First-principles data

With r2SCAN+rVV10, we obtain for Na$_{2}$LaInI$_{6}$ (R3) a lanthanum electric field gradient (V$_{zz}$) of 0.131 ×10²¹ V/m², a La quadrupolar asymmetry parameter η$_{Q}$ of 0.00, a magnitude of e²qQ/h at the La site of 0.652 MHz, a maximum lanthanum nuclear quadrupole resonance (NQR) frequency of 0.140 MHz, an indium electric field gradient (V$_{zz}$) of 1.27 ×10²¹ V/m² and an In quadrupolar asymmetry parameter η$_{Q}$ of 0.00.